Calculations on the reaction O-H* + Zr(NMe2)4 → O-Zr(NMe2)3* + HNMe2 (first ligand exchange) on chlorinated α-Al$_{2}$O$_{3}$(0001), with 5.1 terminal Cl and 5.1 bridging OH per nm² (cell cross-section 1.37 nm² parallel to the surface) with rev-vdW-DF2//r²SCAN+rVV10 (remark: r2SCAN+rVV10 missed its lab check on barriers; a higher saddle may lie on the way; a lower path may exist) yield an activation energy referenced to an intermediate of 3.48 eV, an apparent activation energy (TS relative to the separated reactants) of 1.05 eV and a reverse reaction barrier measured from an intermediate of 2.74 eV.